Computed values

Within PET-MAD-S 1.6 (machine-learned potential), HfSnGe3SiN8 (space group Pm) is found to have a volume per atom of 13.3 Å^3/atom.
Within PBE+D3(BJ), VSn2S6 (space group C2/m) is found to have a volume per atom of 20.7 Å^3/atom.